ωB97X-D3(BJ) run on gaseous Ru(chd)(CO)2⁻, doublet, anion of: dicarbonyl(1,3-cyclohexadiene)ruthenium finished: Ru partial atomic charge (Hirshfeld) = 0.18 e, Hirshfeld charge on the 1,3-cyclohexadiene ligand = -0.60 e, lowest CO ligand charge (Hirshfeld) = -0.30 e, highest Hirshfeld charge on any carbonyl ligand = -0.28 e, Hirshfeld spin population on the Ru atom = 0.54, Hirshfeld spin population on the 1,3-cyclohexadiene ligand = 0.17